Q: What does TM give for the (111) face of Cs₂PoI₆ (space group Fm-3m, cubic) (6.8 Å thick)?
A: The γ_surf is 0.09 J/m².

Q: What does PBEsol give for the (101) surface of CaLaCo4As4 (space group P4/mmm) (3.7 Å film)?
A: The γ_surf is 1.21 J/m².

Q: What does r2SCAN give for the (110) face of Sc₃Te₂Se₂ (space group C2/m, monoclinic) (3.7 Å thick)?
A: The γ_surf is 0.63 J/m².

Q: What does PET-OMat-S (machine-learned potential) give for the (110) face of Ru₃Pt₅ (space group P4/mmm, tetragonal) (5.8 Å thick)?
A: The γ_surf is 2.35 J/m².

Q: What does HSE06 give for the (11-20) face of V₂ZnN (space group R-3m, rhombohedral) (7.1 Å thick) (remark: doubtful: it includes the strain energy of another functional's geometry)?
A: The γ_surf is 2.29 J/m².

Q: What does HSE06 give for the (111) face of AuCu3-type YbIn₃ (10.5 Å thick) (remark: doubtful: it includes the strain energy of another functional's geometry)?
A: The γ_surf is 0.66 J/m².

Task: estimate the HSE06 result for the (010) surface of Mg2AgInSe4 (space group Cm) (10.6 Å film).
Answer: γ_surf 0.36 J/m²

Task: estimate the optB88-vdW result for the (100) face of BaInP (space group Pnma, orthorhombic) (11.4 Å thick) (remark: doubtful: it includes the strain energy of another functional's geometry).
Answer: γ_surf 0.88 J/m²

Task: estimate the PBEsol+D3(BJ) result for the (101) face of α-cristobalite SiO₂ (12.3 Å thick) (remark: doubtful: it includes the strain energy of another functional's geometry).
Answer: γ_surf 0.69 J/m²
Experiment gives SiO2 (phase not stated) a mean surface energy of 0.287 J/m² (surface free energy in vacuo).

Task: estimate the HSE06 result for the (110) face of AuSn (space group Pnma, orthorhombic) (9.9 Å thick) (remark: doubtful: it includes the strain energy of another functional's geometry).
Answer: γ_surf 0.52 J/m²

Task: estimate the r2SCAN result for the (010) face of Mg₈Au₃Bi₂ (space group Cmmm, orthorhombic) (7.3 Å thick).
Answer: γ_surf 0.61 J/m²

Q: What does optPBE-vdW give for the (001) face of NaCl-type PuSb (12.3 Å thick)?
A: The γ_surf is 0.76 J/m².